Simulation summary

- RaMnBiSb (space group I4/mmm): DFT-r2SCAN net spin moment 0.00 μB per atom
- CsLaO2 (space group P6_3/mmc): DFT-r2SCAN net spin moment 0.00 μB per atom
- LiGdCl4 (space group I41/a): DFT-r2SCAN net spin moment 1.17 μB per atom
- Ba9Hf7O21(OH)4 (space group P1): DFT-HSE06 net spin moment 0.00 μB per atom
- CrCl (space group Cmcm): r2SCAN+U+rVV10 net spin moment 0.00 μB per atom
- lithium tetrahydrogallate (space group I4_1/amd): DFT-r2SCAN net spin moment 0.00 μB per atom
- CaMgCu2As2 (space group P-3m1): DFT-PBE net spin moment 0.00 μB per atom
- manganese monoarsenide (space group P6_3/mmc): DFT-r2SCAN net spin moment 1.98 μB per atom [measured: MnAs (NiAs type, P63/mmc): saturation moment per atom = 1.7 μB (extrapolated to 0 K, magnetization)]
- HgMo3Se3 (space group P63/m): DFT-r2SCAN net spin moment 0.00 μB per atom
- Ca2Mo3O8 (space group P6_3mc): DFT-r2SCAN net spin moment 0.00 μB per atom
- dipotassium dicarbonate (space group C2): DFT-r2SCAN net spin moment 0.00 μB per atom
- Tl2PbSnS4 (space group Cc): r2SCAN+rVV10 net spin moment 0.00 μB per atom
- Ba2BeWO6 (space group Fm-3m): DFT-r2SCAN net spin moment 0.00 μB per atom
- Cs10Cu9Cl20 (space group P-1): DFT-r2SCAN (remark: the magnetic order is undecided) net spin moment 0.00 μB per atom
- CaTiO3 (space group R-3c): DFT-r2SCAN net spin moment 0.00 μB per atom
- Ba2YBiO6 (space group I4/m): DFT-r2SCAN net spin moment 0.00 μB per atom